Computed values

compound & system & experimental value & functional & remark & result \\
\hline
NiGe–AlGaAs₂(110) interface & - & - & r2SCAN with HSE06 band edges & this method failed a lab check: a barrier's change between two contacts on one III–V crystal; this method failed a lab check: a barrier's change between two nitrides or other such compounds on Si or Ge & φ_Bn 0.88 eV; φ_Bp 0.86 eV \\
film of LuIr₂(110) on Na₂O(110) & - & - & r2SCAN+rVV10 & - & minimum distance across the interface d_min 2.00 Å; interface dipole 3.03 eV \\
Er₂O₂Se(0001)/tetragonal PbTiO₃(100) interface & - & - & r2SCAN+rVV10 with HSE06 band edges & 4f levels left out & valence band discontinuity ΔE_v (positive if higher in the film) 1.45 eV; conduction band discontinuity ΔE_c (positive if higher in the film) 1.57 eV \\
BaAgP(0001)/CaCd₂As₂(0001) interface & - & - & r2SCAN+rVV10 with HSE06 band edges & - & valence band discontinuity ΔE_v (positive if higher in the film) 1.04 eV; conduction band discontinuity ΔE_c (positive if higher in the film) 0.87 eV \\
largely disordered Al₃Hf on a-HfSiO₄, with 7 O/nm² at the interface & - & - & r2SCAN with HSE06 band edges & a learned potential made the glass; doubtful & φ_Bp 5.018 eV \\
P42/mnm CoGa3(001) on C2/c Li3TaO4(001) & - & - & r2SCAN+rVV10 & this method failed a lab check: work of separation & W_sep 1.14 J/m² \\
NiSb–diamond(111) interface & - & - & r2SCAN with HSE06 band edges & this method failed its lab check & φ_Bn 4.09 eV; φ_Bp 1.21 eV \\
NiSi₂–InGaAs₂(001) interface & - & - & r²SCAN & - & energy per unit interface area 1.18 J/m² \\
ScB₂–BeTe(001) interface & - & - & r2SCAN with HSE06 band edges & this method failed its lab check & φ_Bn 0.70 eV; φ_Bp 1.71 eV \\
AlAs(110)/ZnSiAs₂(101) interface & - & - & r2SCAN+rVV10 with HSE06 band edges & - & valence band discontinuity ΔE_v (positive if higher in the film) -0.46 eV; conduction band discontinuity ΔE_c (positive if higher in the film) -0.17 eV \\
NiSi₂–AlN(10-10) interface & - & - & r²SCAN & - & energy per unit interface area 1.96 J/m² \\
bilayer with WSeS on top of HfSe₂ & - & - & HSE06 with r2SCAN's spin-orbit shift & - & calculated E_g(bottom layer) 1.132 eV; calculated E_g(top layer) 1.904 eV \\
film of Ba₂ZrS₄(001) on InGa₃N₄(010) [wurtzite (11-20)] & - & - & r2SCAN+rVV10 & - & W_sep 0.78 J/m²; minimum distance across the interface d_min 2.42 Å; interface dipole -1.21 eV \\
a-SiO₂/largely crystalline HfO₂ with a dipole layer of mixed oxide, 50% Be plus 50% Mg & - & - & r²SCAN & a learned potential made the glass & ΔV_th -0.134 V; increase in total thickness (Δd) 1.298 Å; formation energy per cation from the crystalline oxide 0.289 eV \\
AlAs0.875P0.125/GaAs on AlAs(001) & - & - & HSE06 with spin–orbit coupling & - & conduction band discontinuity ΔE_c (positive if higher in the second layer) -0.044 eV; valence band discontinuity ΔE_v (positive if higher in the first layer) -0.636 eV; calculated E_g(first layer) 1.951 eV; calculated E_g(second layer) 1.271 eV \\
film of PbSe(100) on tetragonal GeO₂(100) & - & - & r2SCAN+rVV10 & - & W_sep 0.44 J/m²; minimum distance across the interface d_min 2.74 Å; interface dipole -0.93 eV \\
NiSi on Si(110), with segregated Sr & - & - & r2SCAN with HSE06 band edges & this method failed its lab check & φ_Bn 0.38 eV; φ_Bp 0.74 eV \\
Mo(110)/Ga₂O₃(01−12) (corundum structure) & - & - & r2SCAN+rVV10 & the interface didn't stay intact; this method failed a lab check: a work of adhesion's change between two substrates & W_sep 2.63 J/m²; adhesion work (no more than twice the surface energy of the metal) 2.63 J/m²; contact angle θ 103 degrees \\
GeO₂ on Ge(001) with B incorporated on Ge sites at the interface & 1.55·10¹⁴ at./cm² & - & HSE & includes band bending; a lone dopant may differ; an idealized interface; this method failed its lab check & electron potential energy step due to the dopant, GeO₂ side minus Ge side 0.38 eV \\
In0.625Al0.25Ga0.125As/In0.5625Al0.4375As on In0.5625Al0.4375As(001) & - & - & HSE06 with spin–orbit coupling & - & conduction band discontinuity ΔE_c (positive if higher in the second layer) 0.245 eV; valence band discontinuity ΔE_v (positive if higher in the first layer) 0.122 eV; calculated E_g(first layer) 0.919 eV; calculated E_g(second layer) 1.286 eV \\
crystalline Ta3ZrC4 on amorphous HfO2 with 2 O/nm² between them & - & - & r2SCAN with HSE06 band edges & a learned potential made the glass; doubtful & φ_Bp 3.223 eV \\
BaSi on Si(001), with segregated Er & - & - & r²SCAN & - & energy per unit interface area 0.17 J/m² \\
P21 HfZrO4(001) on Im-3m Fe(110) & - & - & r2SCAN+rVV10 & an idealized interface; this method failed its lab check & reciprocal of the frozen-ion interface capacitance per unit area -1.0 m²/F; ΔEOT in the optical (ion-clamped) limit -0.4 Å \\
film of NbPd₃(112) on ferroelectric orthorhombic HfO₂(210) & - & - & r2SCAN+rVV10 & this method failed a lab check: work of separation & W_sep 2.23 J/m² \\
crystalline WZr on a-HfO₂, with 4.5 O/nm² at the interface & - & - & r²SCAN & a learned potential made the glass & vacuum WF of the gate electrode with the dielectric removed 3.887 eV; unrelaxed work of separation 2.872 J/m² \\
Ga₀.₈₁₂₅In₀.₁₈₇₅P/Al₀.₃₁₂₅Ga₀.₆₈₇₅As₀.₈₁₂₅P₀.₁₈₇₅ on a (001) GaAs substrate & - & - & HSE06 with spin–orbit coupling & - & conduction band discontinuity ΔE_c (positive if higher in the second layer) 0.146 eV; valence band discontinuity ΔE_v (positive if higher in the first layer) -0.130 eV; calculated E_g(first layer) 1.849 eV; calculated E_g(second layer) 1.864 eV \\
ML WSi₂N₄ supported on Tl(0001) & - & - & r2SCAN+rVV10 & - & unrelaxed work of separation W_sep 0.322 J/m²; height of the monolayer above the substrate surface 3.433 Å; work function Φ of the contact 3.585 eV; change in vacuum level upon adsorption of the 2D material -0.322 eV \\
a-HfO₁.₇₁N₀.₁₉ on ML MoS₂ & - & - & r²SCAN & a learned potential made the glass; this method failed its lab check & dielectric layer mass density 9.211 g cm⁻³; gate dielectric optical permittivity ε_opt 4.431 \\
Na–InP(110) interface & - & - & r2SCAN with HSE06 band edges & this method failed a lab check: a barrier's change between two contacts on one III–V crystal; this method failed a lab check: a barrier's change between two nitrides or other such compounds on Si or Ge & φ_Bn -0.04 eV; φ_Bp 1.38 eV \\
Cmmm Nb5B6(010) on Pa-3 MgTe2(100) & - & - & r2SCAN+rVV10 with HSE06 band edges & this method failed a lab check: a barrier's change between two metals on one substrate & φ_Bn 0.19 eV; φ_Bp 1.55 eV \\
hexagonal Co(0001) deposited on CdTe(111)B & - & Co on CdTe: Schottky barrier for electrons 0.7 eV (single crystal, n-type, chemically etched (Br in methanol) surface, approximate, I-V) & r2SCAN+rVV10 with HSE06 band edges & this method failed a lab check: a barrier's change between two metals on one substrate & φ_Bn 0.38 eV; φ_Bp 0.91 eV \\
bilayer with GaS on top of MgPSe₃ & - & - & r2SCAN+rVV10 with HSE06 band edges & - & conduction band discontinuity ΔE_c (positive if higher in the top layer) 0.033 eV \\